Computed values

| formula | space group | case | method | remark | specific surface energy [J m⁻²] |
|---|---|---|---|---|---|
| MnAu₂(001) surface | I4/mmm | t_film = 17.4 Å | optB86b-vdW | doubtful: it includes the strain energy of another functional's geometry | 1.62 |
| rock-salt ZnO(110) surface | Fm-3m | t_film = 9.1 Å | PBE+D3(BJ) | doubtful: it includes the strain energy of another functional's geometry | 1.81 |
| BaCoNiAs2 | I-4m2 | (100) surface, 4.0 Å film | PBE | - | 0.71 |
| MoRu(11-20) surface | P-6m2 | t_film = 5.5 Å | PET-OMat-S (machine-learned potential) | - | 2.55 |